Calculated properties

- Cd2P3I (C2/c), (001) surface, 14.7 Å film: PBEsol (remark: doubtful: a missing or small moment may come from starting with too little spin, or none) work function 4.9 eV
- TiGeSi (F222): AM05 (remark: doubtful: it includes the strain energy of another functional's geometry) formation energy -0.6 eV/atom